Calculations on the gas-phase SiH(CH3)3···Al(CH3)3 adduct formed prior to ligand exchange to Si(CH3)4 and AlH(CH3)2 (singlet) with ωB97M-V//ωB97X-D3(BJ) (remark: not checked against measurements) yield a ΔH(298 K) relative to separated reactants of -29.5 kJ mol⁻¹.
With PW6B95-D3(BJ)//ωB97X-D3(BJ), we obtain for an intermediate in the gas-phase ligand-exchange reaction BF3 + AlCl3 → BClF2 + AlCl2F (singlet, with both the old and the new bonds) (remark: not checked against measurements) a ΔH(298 K) relative to separated reactants of -36.8 kJ mol⁻¹.
Calculations on the post-abstraction complex for MoCl5 + SiH3 → MoCl4 + SiH3Cl (gas phase) (triplet) with ωB97M-V//ωB97X-D3(BJ) (remark: not checked against measurements) yield a ΔH(298 K) relative to separated reactants of -323.2 kJ mol⁻¹.
Calculations on the exit-channel complex of the gas-phase TaF5 + AlI3 → TaF4I + AlFI2 ligand exchange (singlet) with r2SCAN-D4//ωB97X-D3(BJ) (remark: not checked against measurements) yield a ΔH(298 K) relative to separated reactants of -123.8 kJ mol⁻¹.
Calculations on the complex formed between MoF6 and Si(NH2)(OSiH3)3 in the gas phase before they react to yield Mo(NH2)F5 and SiF(OSiH3)3 (singlet; second reactant: a molecular model of an amino group on oxide; surface modeled: silicon oxynitride) with r2SCAN-D4//ωB97X-D3(BJ) (remark: not checked against measurements) yield a ΔH(298 K) relative to separated reactants of -45.1 kJ mol⁻¹.
Calculations on the reactant complex of the gas-phase reaction Hf(CH3O)(MeCp)2(CH3) + Si(OH)(NH2)3 → Hf(OSi(NH2)3)(CH3O)(MeCp)2 + CH4 (singlet; second reactant: a molecular model of a silanol on nitride; surface modeled: silicon nitride) with PW6B95-D3(BJ)//ωB97X-D3(BJ) (remark: not checked against measurements) yield a ΔH(298 K) relative to separated reactants of -39.8 kJ mol⁻¹.
Calculations on an intermediate complex in the gas-phase protolytic reaction between TaBr5 and N2H4 forming Ta(NH2NH)Br4 and HBr (singlet, whose only reacting bonds are the old H-N and the new Ta-N) with ωB97M-V//ωB97X-D3(BJ) (remark: not checked against measurements) yield a ΔH(298 K) relative to separated reactants of -46.2 kJ mol⁻¹.
With ωB97M-V//ωB97X-D3(BJ), we obtain for an intermediate in the gas-phase ligand-exchange reaction HfCl4 + AlH3 → HfHCl3 + AlH2Cl (singlet, with both the old and the new bonds) (remark: not checked against measurements) a ΔH(298 K) relative to separated reactants of -100.5 kJ mol⁻¹.
With ωB97M-V//ωB97X-D3(BJ), we obtain for the C6H5NH2···cyclo[OSiH2OSiH2OSiH2OSiH2] reactant complex leading to C6H5NHSiH2OSiH2OSiH2OSiH2OH in the gas phase (singlet; second reactant: a molecular model of a siloxane ring of four Si; surface modeled: silica) (remark: not checked against measurements) a ΔH(298 K) relative to separated reactants of -31.4 kJ mol⁻¹.
Calculations on the pre-reaction complex for the gas-phase abstraction reaction InCl3 + SiCl3 → InCl2 + SiCl4 (doublet) with ωB97M-V//ωB97X-D3(BJ) (remark: not checked against measurements) yield a ΔH(298 K) relative to separated reactants of -35.7 kJ mol⁻¹.
With PW6B95-D3(BJ)//ωB97X-D3(BJ), we obtain for an intermediate of the gas-phase reaction Si(CH3)2(N(CH3)2)2 + Si(NH2)4 → Si(CH3)2(NH2)(N(CH3)2) + Si(NH2)3(N(CH3)2) (singlet, with both the old and the new bonds; second reactant: a molecular model of an amino group; surface modeled: silicon nitride) (remark: not checked against measurements) a ΔH(298 K) relative to separated reactants of 94.3 kJ mol⁻¹.
With PW6B95-D3(BJ)//ωB97X-D3(BJ), we obtain for the pre-reaction complex for the gas-phase abstraction reaction TiF4 + SiH3 → TiF3 + SiH3F (doublet) (remark: not checked against measurements) a ΔH(298 K) relative to separated reactants of -9.6 kJ mol⁻¹.
With PW6B95-D3(BJ)//ωB97X-D3(BJ), we obtain for the initial complex formed between WOCl4 and SiF2 in the gas phase en route to the insertion product WO(SiClF2)Cl3 (singlet) (remark: not checked against measurements) a ΔH(298 K) relative to separated reactants of -35.4 kJ mol⁻¹.
With PBE0-D3(BJ)//ωB97X-D3(BJ), we obtain for the reactant complex of the gas-phase reaction Si(CH3)2(N(CH3)2)2 + cyclo[NHSiH2NHSiH2] → Si(CH3)2(N(CH3)2)(cyclo[NSiH2NHSiH2]) + HN(CH3)2 (singlet; second reactant: a molecular model of a silazane ring of two Si; surface modeled: silicon nitride) (remark: not checked against measurements; a structure keeps a stray imaginary mode) a ΔH(298 K) relative to separated reactants of -23.2 kJ mol⁻¹.
With PW6B95-D3(BJ)//ωB97X-D3(BJ), we obtain for the reactant complex of the gas-phase protolysis AlF3 + CH3CH(CH3)OH → Al(CH3CH(CH3)O)F2 + HF (singlet) (remark: not checked against measurements) a ΔH(298 K) relative to separated reactants of -153.8 kJ mol⁻¹.
Calculations on the reactant complex of the gas-phase abstraction Al(CH3CH(CH3)O)(CH3)2 + OH → Al(CH3CH(CH3)O)(CH2)(CH3) + H2O (doublet) with PBE0-D3(BJ)//ωB97X-D3(BJ) (remark: not checked against measurements) yield a ΔH(298 K) relative to separated reactants of -212.8 kJ mol⁻¹.
With ωB97M-V//ωB97X-D3(BJ), we obtain for the reactant complex (RC) for the addition reaction MoOCl3 + H2O → Mo(OH)2Cl3 in the gas phase (doublet) (remark: not checked against measurements) a ΔH(298 K) relative to separated reactants of -91.2 kJ mol⁻¹.
With ωB97M-V//ωB97X-D3(BJ), we obtain for the product complex of the gas-phase reaction MoO2Br2 + Si(NH2)3 → MoO2Br + SiBr(NH2)3 (doublet; second reactant: a molecular model of a K centre, which is a threefold Si with an unpaired electron; surface modeled: silicon nitride) (remark: not checked against measurements) a ΔH(298 K) relative to separated reactants of -256.7 kJ mol⁻¹.
Calculations on the gas-phase AlF3···Si2H6 adduct formed prior to ligand exchange to AlHF2 and SiH3SiH2F (singlet) with PW6B95-D3(BJ)//ωB97X-D3(BJ) (remark: not checked against measurements) yield a ΔH(298 K) relative to separated reactants of -44.4 kJ mol⁻¹.
With r2SCAN-D4//ωB97X-D3(BJ), we obtain for a reaction intermediate (ZrF4 + SiCl2 → Zr(SiCl2F)F3, insertion, gas phase) (singlet, with both the old and the new bonds) (remark: not checked against measurements) a ΔH(298 K) relative to separated reactants of -94.5 kJ mol⁻¹.
Calculations on the gas-phase association complex of HfCl4 and Si(OH)(NH2)3 preceding formation of Hf(OSi(NH2)3)Cl3 with loss of HCl (singlet; second reactant: a molecular model of a silanol on nitride; surface modeled: silicon nitride) with PW6B95-D3(BJ)//ωB97X-D3(BJ) (remark: not checked against measurements) yield a ΔH(298 K) relative to separated reactants of -133.5 kJ mol⁻¹.
Calculations on the gas-phase InCl3···SiH2Cl2 adduct formed prior to ligand exchange to InHCl2 and SiHCl3 (singlet) with PBE0-D3(BJ)//ωB97X-D3(BJ) (remark: not checked against measurements) yield a ΔH(298 K) relative to separated reactants of -33.7 kJ mol⁻¹.
Calculations on the product complex of the gas-phase ligand exchange Rh(cod)Cp + AlH3 → RhH(cod) + AlH2Cp (singlet; cod: 1,5-cyclooctadiene) with ωB97M-V//ωB97X-D3(BJ) (remark: not checked against measurements) yield a ΔH(298 K) relative to separated reactants of -85.6 kJ mol⁻¹.
With ωB97M-V//ωB97X-D3(BJ), we obtain for the product-side complex in the gas-phase protolytic ligand exchange IrF6 + HCOOH → Ir(HCOO)F5 + HF (quartet) (remark: not checked against measurements; strong spin-orbit coupling is left out) a ΔH(298 K) relative to separated reactants of -2.0 kJ mol⁻¹.